Calculated properties

Formula	Symmetry	Method	Remark	Heat of formation [eV/atom]
B4N2PAs	Cm, no. 8	PBEsol	-	-0.2
ordered Hf0.75Ti0.25O2	P-4m2, no. 115	r2SCAN	-	-3.7
IrRu7	Fm-3m, no. 225	optB88-vdW	-	0.1
CaZnGe	P63/mmc	HSE06	-	-0.6
Zr4TiO5	C2/m	BLYP	doubtful: it includes the strain energy of another functional's geometry	-2.7
KTmSe2	R-3m, no. 166	PBEsol	-	-1.6
Li3AsSe4	P-43m	PBEsol	-	-0.6
CdHg2Te3	P-3m1, no. 164	r²SCAN+rVV10	-	-0.2
Zn2SnSe4	I-42m, no. 121	LDA	doubtful: it includes the strain energy of another functional's geometry	-0.5
Mn4CoCu7Al4	P-43m, no. 215	SevenNet-0 (machine-learned potential)	-	-0.1
TaCu2Al	P4/mmm, no. 123	PBEsol	-	-0.1
Pu4BiAs3	Pm-3m, no. 221	rVV10	-	-0.9
Mg5Y	C2/m	HSE06	doubtful: it includes the strain energy of another functional's geometry	0.0
ordered Y2Si0.5Ge0.5S	Cmmm, no. 65	PET-OMat-S (machine-learned potential)	-	-1.5
FeNi5	P-62m	PBEsol	-	0.0
Ba4Hf3O10	I4/mmm, no. 139	LAK	doubtful: it includes the strain energy of another functional's geometry	-3.7